Simulation summary

a (01-11)-oriented trigonal Ba<sub>3</sub>SrNb<sub>2</sub>O<sub>9</sub> surface in P-3m1, trigonal (terminated by half a plane of BaO over Ba, from the bulk band edges) was studied in HSE, where its electron affinity χ equals 0.12 eV. Within r²SCAN, a V<sub>Ti</sub><sup>0</sup> center in cubic Ti<sub>3</sub>TaN<sub>4</sub> in Pm-3m, cubic (titanium chemical potential at its upper limit) is found to have an E<sub>form</sub> of 2.04 eV. Within r²SCAN+U, a (01-12)-oriented rhombohedral CoMoF<sub>6</sub> surface in R-3, rhombohedral (terminated by half a plane of F over 2 F and CoMo) is found to have a mean in-plane tensile surface stress of 0.1 N/m. B vacancy in Ba6SrZr(BO3)6 in R-3 was studied in HSE, where its (3-/-) transition level above the valence band equals 2.99 eV and its (3-/-) transition level below the conduction band equals 2.89 eV. a (10-11)-oriented hexagonal LaPd<sub>5</sub> surface in P6/mmm, hexagonal (terminated by LaPd<sub>2</sub> over Pd) was studied in r²SCAN, where its work function φ equals 3.82 eV. The (Cu<sub>Ga</sub>–Ga<sub>As</sub>) defect complex in ZB gallium arsenide was studied in HSE (remark: Cu_Ga–Ga_As can rearrange into a lower defect), where its E<sub>b</sub> (isolated defects minus complex) for Cu<sub>Ga</sub><sup>-</sup> + Ga<sub>As</sub><sup>+</sup> ⇌ (Cu<sub>Ga</sub>–Ga<sub>As</sub>)<sup>0</sup> equals 1.54 eV, its E<sub>b</sub> (isolated defects minus complex) for Cu<sub>Ga</sub><sup>-</sup> + Ga<sub>As</sub><sup>0</sup> ⇌ (Cu<sub>Ga</sub>–Ga<sub>As</sub>)<sup>-</sup> equals 1.27 eV and its E<sub>b</sub> (isolated defects minus complex) for Cu<sub>Ga</sub><sup>-</sup> + Ga<sub>As</sub><sup>-</sup> ⇌ (Cu<sub>Ga</sub>–Ga<sub>As</sub>)<sup>2-</sup> equals 1.09 eV. Within r²SCAN, a (100)-oriented monoclinic Y<sub>4</sub>Mg<sub>3</sub>Ru<sub>2</sub> surface in P2/m, monoclinic (terminated by half a plane of Mg over Y) is found to have a mean in-plane tensile surface stress of 1.4 N/m. PdSbTe3 in C2/m was studied in r²SCAN+rVV10, where its volume per atom equals 28.0 A^3/atom. a (100)-oriented orthorhombic Ba<sub>2</sub>YInS<sub>5</sub> surface in Cmc2<sub>1</sub>, orthorhombic (terminated by Ba<sub>2</sub>YInS<sub>5</sub> over Ba<sub>2</sub>YInS<sub>5</sub>) was studied in r²SCAN+rVV10, where its surface relaxation Δz of the outer In atoms (relative to the slab center, outward positive) equals -0.30 Å, its surface relaxation Δz of the outer Y atoms (relative to the slab center, outward positive) equals -0.43 Å and its surface relaxation Δz of the outer Ba atoms (relative to the slab center, outward positive) equals -0.11 Å. Within r²SCAN, a random solid solution of Al<sub>3</sub>NiC<sub>3</sub> in R-3m, rhombohedral is found to have a volume per atom of 11.2 A^3/atom. A La<sub>Ca</sub> center in olivine-type calcium thiosilicate (on the 4c site with fractional coordinates (0.23, 0.25, 0.48)) was studied in r²SCAN with HSE06 band edges (remark: further charges may be stable), where its N<sub>unpaired</sub> (q = +1) equals 0.00 and its N<sub>unpaired</sub> (q = 0) equals 1. Within DD-RSH-CAM, a H<sub>i</sub> center in trigonal InSiTe<sub>3</sub> in P-31m, trigonal is found to have a (-/+) transition level above the valence band of 0.87 eV and a (-/+) transition level below the conduction band of 0.17 eV. a (111)-oriented Heusler Pd<sub>2</sub>MnSn surface (terminated by Mn over Pd and, on the other side, terminated by Pd over Sn) was studied in r²SCAN, where its average surface energy equals 1.29 J m⁻² and its average of the principal surface stresses (mean of both faces, tension positive) equals 1.0 N/m. S migration by the vacancy mechanism in GaP (zinc-blende, on P's site, paired with a vacancy of P, charge +2) was studied in r²SCAN (remark: The guest and the vacancy have formal charges of one sign, so they may repel, and be kept together only by the definition; this method missed its lab check), where its migration energy for three-dimensional diffusion equals 2.59 eV. A Cr<sub>Y</sub> center in rhombohedral YAuS<sub>2</sub> in R-3m, rhombohedral was studied in HSE, where its (-/0) acceptor level above the valence band equals 1.98 eV and its (-/0) acceptor level below the conduction band equals 0.77 eV. An O<sub>N</sub> center in α-NaFeO2-type SrHfN<sub>2</sub> was studied in HSE, where its (0/+) donor level above the valence band equals 1.19 eV and its (0/+) donor level below the conduction band equals 0.00 eV.